formula & symmetry & system & functional & remark & E_surf [J m⁻²] \\
\hline
Hf2ReB2(211) slab & P4/mbm & - & DFT (PBEsol) & - & 3.33 \\
Bi2OF4(1-10) slab & P-1 & - & r2SCAN+rVV10 & - & 0.46 \\
yttrium fluorosulfide(0001) slab & P6_3/mmc & - & DFT (r2SCAN) & - & 0.80 \\
(NO)F·4HF(101) slab & Cc & - & r2SCAN+rVV10 & - & 0.23 \\
Au2SiTe3(11-1) slab & Cc & - & r2SCAN+rVV10 & - & 0.35 \\
Pd2H3(311) slab & Fdd2 & - & DFT (r2SCAN) & perhaps lowered by a distortion & 0.43 \\
CsBaAsSe4 & Pnma & (010) surface & r2SCAN+rVV10 & - & 0.41 \\
anatase HfO2 & I41/amd & (101) surface & DFT (r2SCAN) & - & 1.08 \\
TiNiCu2(110) slab & I4/mmm & non-spin-polarized & DFT (r2SCAN) & - & 2.19 \\
IrAsTe & P213 & (110) surface & r2SCAN+rVV10 & - & 1.75 \\
LiGe2Br5 & Imm2 & (051) surface & r2SCAN+rVV10 & - & 0.16 \\
Cu2Be13Te14(11-26) slab & R3m & - & r2SCAN+rVV10 & perhaps lowered by a distortion & 0.61 \\
Li3GaGe2(100) slab & Cmcm & - & r2SCAN+rVV10 & - & 0.62 \\
Ta3B4(101) slab & Immm & - & DFT (r2SCAN) & - & 2.88 \\
Ba2ZrF8 & Pnma & (112) surface & r2SCAN+rVV10 & - & 0.60 \\
Pd3Si2 & P21/m & (10-1) surface & DFT (r2SCAN) & - & 1.29 \\
Sc4AlO3(10-12) slab & P6_3/mmc & - & DFT (r2SCAN) & - & 1.26 \\
AlAs & P42/mnm & (110) surface & r2SCAN+rVV10 & - & 0.90 \\
Mg6B2N(0001) slab & P-6m2 & - & DFT (r2SCAN) & - & 0.69 \\
SrBe3O4 & P-62c & (10-11) surface & DFT (r2SCAN) & - & 1.32 \\
La4Ru2Cl(0001) slab & R-3m & - & r2SCAN+rVV10 & - & 0.40 \\
SrIr2O6(0001) slab & P-31m & - & DFT (r2SCAN) & may be polar & 1.08 \\
Rh2Zr2O7(111) slab & Fd-3m & - & DFT (r2SCAN) & may be polar & 1.18 \\
RhTe3(10-1) slab & P2_1/c & - & r2SCAN+rVV10 & - & 0.58 \\